Computed values

formula, space group, system, method, remark, result
Ba2BiTaO6, C2/m, -1% uniaxial strain along [100], rev-vdW-DF2, -, "energy relative to the unstrained cell 0.867 meV/atom; uniaxial stress, positive in tension -1.694 GPa"
Ag3LaGa2O6, C2/m, +1% strain applied along the [100] axis, r²SCAN, -, "energy relative to the unstrained cell 0.642 meV/atom; uniaxial stress, positive in tension 1.471 GPa"
AlAs (aluminium arsenide), -, "(001) biaxial strain, ε = -3%", GGA-PBEsol, -, "energy relative to the unstrained cell 14.89 meV/atom; mean in-plane stress, positive in tension -3.555 GPa"
B2 NiMn, Pm-3m, -2% strain applied along the [001] axis, MEAM (force field), -, "energy relative to the unstrained cell -1.401 meV/atom; uniaxial stress, positive in tension 1.565 GPa"
TaW5Mo4, P4/mmm, "(001) biaxial strain, ε = +3%", EAM (force field), -, "energy relative to the unstrained cell 42.95 meV/atom; mean in-plane stress, positive in tension 13.82 GPa"
GeSi2, P-3m1, "(0001) biaxial strain, ε = +2.4%", Tersoff (force field), -, "energy relative to the unstrained cell 14.76 meV/atom; mean in-plane stress, positive in tension 4.567 GPa"
Fe2Pd3Ni3, Pm, "(001) biaxial strain, ε = -1.5%", PET-OMat-S (machine-learned potential), -, "energy relative to the unstrained cell 5.830 meV/atom; mean in-plane stress, positive in tension -4.905 GPa"
Co3Cu, P-6m2, -0.8% biaxial strain in the (0001) plane, PET-OMat-S (machine-learned potential), -, "energy relative to the unstrained cell 1.765 meV/atom; mean in-plane stress, positive in tension -3.243 GPa"
In3VO7, R3m, "(0001) biaxial strain, ε = -1%", GGA-PBEsol, -, "energy relative to the unstrained cell 0.753 meV/atom; mean in-plane stress, positive in tension -0.681 GPa"
rocksalt stannous telluride, -, -2.4% strain applied along the [001] axis, rVV10, -, "energy relative to the unstrained cell 8.146 meV/atom; uniaxial stress, positive in tension -2.981 GPa"
Ti3Cu4, I4/mmm, "(001) biaxial strain, ε = -2.4%", EAM (force field), doubtful: it relaxed to a cell whose proportions differ from the given one's by over 8%, "energy relative to the unstrained cell 3.393 meV/atom; mean in-plane stress, positive in tension -1.450 GPa"
InGa5AsSb5, P3m1, +2.4% strain applied along the [0001] axis, PET-OMat-S (machine-learned potential), -, "energy relative to the unstrained cell 4.524 meV/atom; uniaxial stress, positive in tension 1.962 GPa"
In3GaN3Sb, P3m1, +0.5% strain applied along the [0001] axis, GFN1-xTB (tight binding), doubtful: this method may have relaxed the cell to another structure than the given one, "energy relative to the unstrained cell 0.241 meV/atom; uniaxial stress, positive in tension 0.733 GPa"
ordered Hg0.6Zn0.4S, I-4m2, -0.5% strain applied along the [001] axis, PET-OMat-S (machine-learned potential), -, "energy relative to the unstrained cell 0.065 meV/atom; uniaxial stress, positive in tension -0.172 GPa"
TlPbI3, Cmcm, "+3.6% biaxial strain in the (001) plane, other dimensions held", r²SCAN, -, "energy relative to the unstrained cell 12.19 meV/atom; mean in-plane stress, positive in tension 1.175 GPa"
A15 V3Co, -, +1% strain applied along the [110] axis, MEAM (force field), -, "energy relative to the unstrained cell 0.749 meV/atom; uniaxial stress, positive in tension 1.862 GPa"
Te3As4, R-3m, +3% uniaxial strain along [0001], r2SCAN+D3(BJ), -, "energy relative to the unstrained cell 1.781 meV/atom; uniaxial stress, positive in tension 0.729 GPa"
HfVO4, I4_1md, +0.5% strain applied along the [100] axis, MACE-MPA-0 (machine-learned potential), -, "energy relative to the unstrained cell 0.296 meV/atom; uniaxial stress, positive in tension 1.627 GPa"
Cs2Cu2Cd2Se3S, Cm, +1.5% strain applied along the [100] axis, SevenNet-l3i5 (machine-learned potential), -, "energy relative to the unstrained cell 0.418 meV/atom; uniaxial stress, positive in tension 0.289 GPa"
CsScH2P2O8, P2_1/c, +1.5% strain applied along the [100] axis, r²SCAN, -, "energy relative to the unstrained cell 0.801 meV/atom; uniaxial stress, positive in tension 1.345 GPa"
Ba2Ga3Al4Ge, P-4m2, +3% biaxial strain in the (001) plane, r²SCAN, doubtful, energy relative to the unstrained cell 13.47 meV/atom
wurtzite-stannite copper cadmium germanium sulfide, -, "(010) biaxial strain, ε = -1%", GGA-PBEsol, -, "energy relative to the unstrained cell 1.725 meV/atom; mean in-plane stress, positive in tension -1.332 GPa"
CdZnGeSe4, I-4, "under biaxial strain of -4.5% in the (001) plane, other dimensions fixed", MACE-MPA-0 (machine-learned potential), -, "energy relative to the unstrained cell 32.36 meV/atom; mean in-plane stress, positive in tension -4.953 GPa"
PtCoCu6, P4/mmm, "(001) biaxial strain, ε = +2.4%", EAM (force field), -, "energy relative to the unstrained cell 4.770 meV/atom; mean in-plane stress, positive in tension 2.488 GPa"
C10H6Cl2N2O4, P-1, "under biaxial strain of +2% in the (001) plane, other dimensions fixed", rVV10, -, "energy relative to the unstrained cell 0.837 meV/atom; mean in-plane stress, positive in tension 0.511 GPa"
Y4Ag2ZnGa, R-3m, shear strain of +2.25% between the [1-100] and [11-20] directions, SevenNet-0 (machine-learned potential), -, energy relative to the unstrained cell 0.591 meV/atom; shear stress 0.354 GPa
ZrSn2S4Se2, C2/m, "under biaxial strain of +3% in the (001) plane, other dimensions fixed", optB88-vdW, -, "energy relative to the unstrained cell 17.18 meV/atom; mean in-plane stress, positive in tension 3.367 GPa"
Pb4SnSe2Te3, R-3m, +1.5% biaxial strain in the (0001) plane, r²SCAN, -, "energy relative to the unstrained cell 2.932 meV/atom; mean in-plane stress, positive in tension 0.972 GPa"
Ba2WO5, Pnma, "under biaxial strain of +1.5% in the (001) plane, other dimensions fixed", PET-OMAD-S (machine-learned potential), -, "energy relative to the unstrained cell 3.818 meV/atom; mean in-plane stress, positive in tension 2.581 GPa"
Pd5Ag, C2/m, "(001) biaxial strain, ε = -1%", PET-OMat-S (machine-learned potential), -, "energy relative to the unstrained cell 2.716 meV/atom; mean in-plane stress, positive in tension -2.793 GPa"
Cd5Hg2STe6, Cm, "(001) biaxial strain, ε = -1.2%", Stillinger-Weber (force field), -, "energy relative to the unstrained cell 2.104 meV/atom; mean in-plane stress, positive in tension -0.872 GPa"
La2YBiTe2, Imm2, "+2.4% strain along [001], no Poisson relaxation", PET-OMat-S (machine-learned potential), -, "energy relative to the unstrained cell 4.992 meV/atom; uniaxial stress, positive in tension 1.955 GPa"